First-principles data

Calculations on trigonal ordered Hf0.25Ti0.75S2 (P-3m1, no. 164) with rev-vdW-DF2 yield an enthalpy of formation of -1.61 eV/atom. With SCAN, we obtain for triclinic molybdenum tungsten vanadium oxide MoWV2O8 (P1, no. 1) (remark: doubtful: it includes the strain energy of another functional's geometry) an enthalpy of formation of -2.37 eV/atom. With PBE, we obtain for BaAg2As2 (I4/mmm) (remark: doubtful: it includes the strain energy of another functional's geometry) an enthalpy of formation of -0.52 eV/atom. With LDA, we obtain for a sheet of alpha-SnO (1-layer) an enthalpy of formation of -1.28 eV/atom. Calculations on C11b NbSi2 with MACE-MPA-0 (machine-learned potential) yield an enthalpy of formation of -0.47 eV/atom. Experimentally, NbSi2 (P6222) has a formation enthalpy of -32.1 kcal/mol (298 K). Calculations on tetragonal tungsten sulfide WS3 (P4/ncc, no. 130) with r2SCAN+D3(BJ) yield an enthalpy of formation of -0.46 eV/atom. With LDA, we obtain for a sheet of ZrS2 (P63mc) (1 layer) (remark: doubtful: it includes the strain energy of another functional's geometry) an enthalpy of formation of -1.63 eV/atom. With PBE+D3(BJ), we obtain for monoclinic bismuth tantalum selenide BiTaSe4 (Cm, no. 8) an enthalpy of formation of -0.41 eV/atom. Calculations on orthorhombic HfSnSiGeO8 (Cmm2, no. 35) with PBE yield an enthalpy of formation of -2.19 eV/atom. With PBEsol, we obtain for trigonal HgCd2S2Se (P3m1, no. 156) an enthalpy of formation of -0.48 eV/atom. With LDA, we obtain for ZrTiC (R3m) (remark: doubtful: it includes the strain energy of another functional's geometry) an enthalpy of formation of -0.65 eV/atom. Calculations on AuCuIn (Cmcm) with PBE yield an enthalpy of formation of -0.05 eV/atom. Calculations on cubic cesium rubidium cadmium bromide CsRbCd2Br6 (Fm-3m, no. 225) with PET-OMat-S (machine-learned potential) yield an enthalpy of formation of -1.36 eV/atom. With rVV10, we obtain for In5GaSe6 (Cm) an enthalpy of formation of -0.49 eV/atom. Calculations on tetragonal calcium indium silicide CaIn2Si2 (P4mm, no. 99) with PBEsol yield an enthalpy of formation of 0.05 eV/atom. With PBE, we obtain for a sheet of orthorhombic ordered W0.5Mo0.5Te2 (Pmn2_1, no. 31) (1-layer) (remark: doubtful: it includes the strain energy of another functional's geometry) an enthalpy of formation of -0.13 eV/atom.